First-principles data

wurtzite-stannite Cu2ZnGeS4 (Pmn21) / WC (remark: doubtful: it includes the strain energy of another functional's geometry) / formation energy: -0.49 eV per atom
LiFe6Ga4 (R-3m, rhombohedral), -1.5% (0001) biaxial strain / GGA-PBEsol / lattice constant a: 4.915 Å / lattice constant c: 19.51 Å / density: 7.580 g/cm³ / mean distance to the nearest neighbour: 2.416 Å / shortest distance from Fe to its first shell of neighbours: 2.391 Å / longest distance from Fe to its first shell of neighbours: 2.705 Å
Sc2YAlO6 (P-6m2, hexagonal) / rSCAN / calculated smallest direct gap: 3.998 eV
MoGeSi (I4mm, tetragonal), +2.4% (110) biaxial strain, out-of-plane dimension fixed / MACE-MPA-0 (machine-learned potential) / energy relative to the unstrained cell: 22.83 meV/atom / mean in-plane stress, positive in tension: 9.725 GPa
WMo3O8 (P-6m2, hexagonal), uniaxially strained by -2% along [1-100] / DFT-LDA / hole mass (harmonic mean over directions): 0.531 m_e
In2AlAsSb2 (Pm, monoclinic), +1% (010) biaxial strain, out-of-plane dimension fixed / GGA-PBE / energy relative to the unstrained cell: 2.046 meV/atom / mean in-plane stress, positive in tension: 1.020 GPa
Ti5CN4 (C2/m, monoclinic), under +0.75% shear between [001] and [010] / LAK / calculated band gap: 0.00 eV
Al4As3Sb (R3m), +3.6% biaxial strain in the (10-10) plane, other dimensions held / GGA-PBE / mean electron effective mass: 0.08 electron masses